Crystal & Symmetry & System & Theory & Result \\
\hline
Pt$_{10}$TiZr & C2/m & - & DFT (PBEsol) & density of states N(E) averaged over approximately E$_F$ ± 0.4 eV 0.777 states/eV per atom; alloy formation enthalpy from the Cmmm parent compounds TiPt$_5$ and ZrPt$_5$ 7.237 meV per atom \\
Rb$_2$Cs$_2$OBr$_2$ & I4/mmm & Cl$_{O}$, site fraction 1/5 & r2SCAN meta-GGA & a 5.631 Å; cell length c 18.19 Å; average distance from the dopant site to its 6 nearest neighbors 3.160 Å; ΔV/V (per-atom volumes) 5.470 % \\